First-principles data

[TASK] LaLiS2 in R3m: directionally averaged hole effective mass (harmonic mean) = 0.920 m_e